Computed values

GaAsS4 (I-4); DFT (LDA) (remark: doubtful: it relaxed to a cell whose proportions differ from the given one's by over 8%); heat of formation: -0.36 eV per atom